First-principles data

Formula & Space group & Case & Functional & Calculated smallest direct gap [eV] \\
\hline
C6H4Br2O2Se & Pc & at 2 GPa & DD-r2SCANH & 5.095 \\